DFT results

r2SCAN+rVV10 run on Ca3BiP [P2/m] finished: atomic volume = 30.3 Å3/atom
r2SCAN+U run on FeInGaF6 [C2] finished: main component Vzz of the EFG tensor at Ga = 1.09 ×10²¹ V/m², asymmetry parameter η of the Ga EFG tensor = 0.09, Ga quadrupolar coupling constant CQ (absolute value) = 4.51 MHz, position of the highest-frequency peak in the gallium NQR spectrum = 2.26 MHz